DFT (PBEsol) predicts that a (100)-oriented Fr2RbNbTe4 surface [I-42m, tetragonal] (slab thickness = 18.4 Å) (remark: doubtful: the cells may differ in a second way, such as a distortion that only some of them made, so their differences needn't come from the stated change) has an electron affinity of 3.69 eV.
rVV10 gives a 2D sheet of MnTe2S6 [C2/m, monoclinic] (2-layer) an electron affinity of 5.60 eV.
hybrid DFT (HSE06) predicts that a (010)-oriented Ba2CaUO6 surface [P21/c, monoclinic] (slab thickness = 9.1 Å) has an electron affinity of 2.21 eV.
MS0 gives a (100)-oriented SrLa2S2F4 surface [I4/mmm, tetragonal] (slab thickness = 6.0 Å) an electron affinity of 2.65 eV.
DFT (PBEsol) gives the (001) surface of Lu2ZrO5 [Cmcm] (10.7 Å film) an electron affinity of 1.39 eV.
hybrid DFT (HSE06) predicts that the (010) surface of BaSn2Te3 [P-1] (7.0 Å film) has an electron affinity of 4.47 eV.
r2SCAN+D4 predicts that a 2D sheet of MgTe (magnesium telluride) [R-3m, rhombohedral] (2-layer) has an electron affinity of 2.98 eV.
rVV10 gives a 2D sheet of Hf5S7Se3 [Cm, monoclinic] (1L) an electron affinity of 5.14 eV.
Experimentally, SnSe2 (P-3m1) has an electron affinity of 5.18 eV (n-type). rVV10 predicts that a 2D sheet of SnSe2 (stannic selenide) [R-3m, rhombohedral] (3-layer) has an electron affinity of 5.91 eV.
TASK gives a 2D sheet of TiCl2 (titanium(II) chloride) [R3m, rhombohedral] (3-layer) an electron affinity of 3.13 eV.
DFT (r2SCAN) predicts that a (001)-oriented perovskite calcium metaplumbate surface (slab thickness = 8.5 Å) has an electron affinity of 5.29 eV.
HISS gives a (010)-oriented LuSeO3F surface [P21/m, monoclinic] (slab thickness = 10.3 Å) an electron affinity of 2.12 eV.
HISS gives neutral antisite Lu on the Sc sublattice (Lu_Sc) in a sheet of LuScS2Br2 (36-atom supercell) an electron affinity of 3.88 eV.
DFT (PBEsol) predicts that the (110) surface of Rb4GaI5 [I4] (15.9 Å film) has an electron affinity of 1.43 eV.
DFT (r2SCAN) predicts that a (11-20)-oriented InAlPSb surface [P3m1, trigonal] (slab thickness = 6.4 Å) has an electron affinity of 4.29 eV.
hybrid DFT (HSE06) gives the (100) surface of avogadrite (KBF4) [Pnma] (13.0 Å film) an electron affinity of 0.52 eV.
DFT (LDA) gives a (010)-oriented Ca2GaGeAs surface [P21/m, monoclinic] (slab thickness = 8.3 Å) an electron affinity of 3.80 eV.
HISS gives a (11-20)-oriented AcScTeO6 surface [P312, trigonal] (slab thickness = 10.7 Å) an electron affinity of 3.25 eV.
HSE06+D3 gives a 2D sheet of HfS2Br2 [C2/m, monoclinic] (1L) an electron affinity of 3.99 eV.
hybrid DFT (HSE06) gives a (11-20)-oriented Al4N2PAs surface [P3m1, trigonal] (slab thickness = 3.5 Å) an electron affinity of 2.78 eV.
hybrid DFT (HSE06) gives a (111)-oriented PdTl2Cl6 surface [Fm-3m, cubic] (slab thickness = 11.2 Å) an electron affinity of 5.37 eV.
HISS predicts that a (11-20)-oriented RbSbTe2 surface [R3m, rhombohedral] (slab thickness = 4.4 Å) has an electron affinity of 2.22 eV.
DFT (PBEsol) gives a (100)-oriented Cs2MoOCl5 surface [I4mm, tetragonal] (slab thickness = 3.6 Å) an electron affinity of 4.35 eV.
sX-LDA predicts that a (100)-oriented TaVO5 surface [P4/n, tetragonal] (slab thickness = 10.2 Å) (remark: doubtful: the cell's symmetry or starting geometry may have kept it from a lower structure) has an electron affinity of 6.04 eV.